{"formula": "FeAlO4", "sg": "P21/c", "xc": "MACE-MPA-0 (machine-learned potential)", "remark": "not the ground state", "shear modulus (Hill average) [GPa]": 69.44, "Young's modulus (Hill average) [GPa]": 177.9, "Poisson's ratio (Hill average)": 0.281, "longitudinal speed of sound in a polycrystal [km/s]": 7.377, "transverse speed of sound in a polycrystal [km/s]": 4.072, "elastic Debye temperature [K]": 633.4}
{"formula": "Zn3Hg2CdSe6", "sg": "Pmm2", "xc": "HSE06", "lattice constant a [Å]": 4.176, "lattice constant b [Å]": 4.178, "lattice constant c [Å]": 17.95, "density [g/cm³]": 6.276, "mean distance to the nearest neighbour [Å]": 2.541}
{"formula": "Sn2Sb2Te3S2", "sg": "Cm", "xc": "LDA", "volume [Å³/atom]": 29}
{"formula": "OsSrF6", "sg": "R-3m", "xc": "SCAN+rVV10", "remark": "doubtful", "mean electron effective mass [m_e]": 6.16}